DFT results

## La₃LuCo₄Si₄ (lanthanum lutetium cobalt silicide) (space group I4mm)
rev-vdW-DF2 results
remark: doubtful: it includes the strain energy of another functional's geometry
enthalpy of mixing ΔH_mix from the P4/nmm end members LaCoSi and LuCoSi: 19.13 meV/atom